First-principles data

P2 Ru2 Sr1 (space group I4/mmm) / r²SCAN / bare conduction-electron plasma energy E$_{p}$: 3.80 eV / minimum unscreened plasma energy over polarizations: 3.38 eV / energy of the lowest plasmon mode: 17.98 eV / solar absorptance α$_{s}$ (opaque): 55 % / luminous transmittance of a 10 nm thick film: 36 % / spectral width of the indefinite-permittivity range: 0.00 eV
Ca2 Cd1 Pd2 (space group Immm) / r²SCAN / bare conduction-electron plasma energy E$_{p}$: 5.20 eV / minimum unscreened plasma energy over polarizations: 4.56 eV / −Re(ε)/Im(ε) at a wavelength of 633 nm: 0.39 / solar absorptance α$_{s}$ (opaque): 38 % / luminous transmittance of a 10 nm thick film: 41 % / avg. Im ε$_{inter}$ for λ from 800 to 2500 nm: 21
Sr2IrGa7 (space group P-4m2) / r²SCAN / bare conduction-electron plasma energy E$_{p}$: 4.72 eV / minimum unscreened plasma energy over polarizations: 3.44 eV / energy of the lowest plasmon mode: 13.31 eV / solar absorptance α$_{s}$ (opaque): 40 % / luminous transmittance of a 10 nm thick film: 18 % / spectral width of the indefinite-permittivity range: 0.00 eV
ZrNi4Al (space group F-43m) / r²SCAN / bare conduction-electron plasma energy E$_{p}$: 3.18 eV / energy of the lowest plasmon mode: 15.77 eV / −Re(ε)/Im(ε) at a wavelength of 633 nm: 0.19 / solar absorptance α$_{s}$ (opaque): 38 % / luminous transmittance of a 10 nm thick film: 24 % / avg. Im ε$_{inter}$ for λ from 800 to 2500 nm: 49
As3 Ge1 Sc8 Te4 (space group R-3m) / r²SCAN / bare conduction-electron plasma energy E$_{p}$: 3.49 eV / minimum unscreened plasma energy over polarizations: 2.63 eV / energy of the lowest plasmon mode: 16.83 eV / solar absorptance α$_{s}$ (opaque): 61 % / luminous transmittance of a 10 nm thick film: 41 % / spectral width of the indefinite-permittivity range: 0.20 eV
Y5Ag4Ga (space group P4/mmm) / r²SCAN / bare conduction-electron plasma energy E$_{p}$: 3.85 eV / minimum unscreened plasma energy over polarizations: 3.03 eV / energy of the lowest plasmon mode: 11.54 eV / −Re(ε)/Im(ε) at a wavelength of 633 nm: 0.30 / solar absorptance α$_{s}$ (opaque): 42 % / luminous transmittance of a 10 nm thick film: 40 %
In5 Rh6 Zr1 (space group Cmmm) / r²SCAN / bare conduction-electron plasma energy E$_{p}$: 3.70 eV / minimum unscreened plasma energy over polarizations: 2.89 eV / energy of the lowest plasmon mode: 12.26 eV / solar absorptance α$_{s}$ (opaque): 47 % / luminous transmittance of a 10 nm thick film: 23 % / spectral width of the indefinite-permittivity range: 0.00 eV
Ge3 Mg6 Sr2 (space group P-62m) / r²SCAN / bare conduction-electron plasma energy E$_{p}$: 2.41 eV / minimum unscreened plasma energy over polarizations: 1.81 eV / energy of the lowest plasmon mode: 12.20 eV / solar absorptance α$_{s}$ (opaque): 51 % / luminous transmittance of a 10 nm thick film: 22 % / spectral width of the indefinite-permittivity range: 0.00 eV
Ca1 Li1 Si2 (space group Pnma) / r²SCAN / bare conduction-electron plasma energy E$_{p}$: 2.86 eV / minimum unscreened plasma energy over polarizations: 2.07 eV / energy of the lowest plasmon mode: 13.72 eV / solar absorptance α$_{s}$ (opaque): 61 % / luminous transmittance of a 10 nm thick film: 40 % / spectral width of the indefinite-permittivity range: 0.00 eV
La2Sb (space group I4/mmm) / r2SCAN+rVV10 / bare conduction-electron plasma energy E$_{p}$: 3.06 eV / minimum unscreened plasma energy over polarizations: 1.72 eV / energy of the lowest plasmon mode: 11.73 eV / solar absorptance α$_{s}$ (opaque): 51 % / luminous transmittance of a 10 nm thick film: 36 % / spectral width of the indefinite-permittivity range: 0.00 eV
As3 Ca2 Cu4 Sn1 (space group P-4m2) / r²SCAN / bare conduction-electron plasma energy E$_{p}$: 4.18 eV / minimum unscreened plasma energy over polarizations: 1.55 eV / energy of the lowest plasmon mode: 14.55 eV / solar absorptance α$_{s}$ (opaque): 49 % / luminous transmittance of a 10 nm thick film: 38 % / spectral width of the indefinite-permittivity range: 0.13 eV
Au1 Mg1 Pt2 (space group P4/mmm) / r²SCAN / bare conduction-electron plasma energy E$_{p}$: 5.73 eV / minimum unscreened plasma energy over polarizations: 5.51 eV / −Re(ε)/Im(ε) at a wavelength of 633 nm: 0.30 / solar absorptance α$_{s}$ (opaque): 35 % / luminous transmittance of a 10 nm thick film: 23 % / spectral width of the indefinite-permittivity range: 0.00 eV